Computed values

| compound | system | functional | remark | result |
|---|---|---|---|---|
| amorphous In-Ga oxide (In:Ga = 2:1) | O atom (bonded to 3 In and 1 Ga at 1.96 to 2.42 Å), defect-free, quenched sample 2 | DFT-r2SCAN | such values missed their lab check; a learned potential made the glass | ¹⁷O NMR quadrupolar coupling parameter C_Q 3.62 MHz; quadrupolar asymmetry 0.13 |
| acetic acid adsorbed on a free monolayer of h-BN | molecularly adsorbed at 0.74 per nm² | r²SCAN+rVV10 | not checked against measurements | Ead (negative values indicate attraction to the surface) -0.32 eV |
| aqueous cleavage of the Si-H bond of Si(SiH3)3-H (a cluster model of silicon) by HF with acetic acid | 3 extra explicit H2O, [preassociated etchant] = 1 M, direct route, no adduct | LC-ωPBE-D3(BJ)/SMD//B3LYP-D4 | this method missed its lab check | relative Gibbs energy of the pre-reactive complex (25 °C, separated reactants as zero) 23.0 kJ mol⁻¹; Gibbs free energy of activation for Si–F bond formation, Si–H bond cleavage and 5 H transfers at 25 °C relative to the separated reactants 91.9 kJ mol⁻¹; product-complex free energy at 25 °C, referenced to the free reactants -16.3 kJ mol⁻¹ |
| clean (110) facet of W | reaction Hf(MeCp)2Me(OMe) → C14H19HfO* + H* (by C-H scission; Hf(MeCp)2Me(OMe) = methoxo(methyl)bis(methylcyclopentadienyl)hafnium) at a full inhibitor layer of ethanol (bound by EtOH → C2H5O* + ½ H2; 6.7 per nm²), less one molecule per cell,, 1.48 nm² supercell | r²SCAN+rVV10 | the reference layer relaxed to a lower form | r‡(C–H) for the reacting atoms 1.96 Å; r‡(H–W) for the reacting atoms 1.92 Å; r‡(C–W) for the reacting atoms 3.18 Å |